## CuLa4O7 (C2/m)
MACE-MPA-0 (machine-learned potential) results
remark: without LO-TO splitting
top optical phonon: 499 cm⁻¹

## Cl2FSn (I4/mmm)
HSE results
calculated band gap: 2.3 eV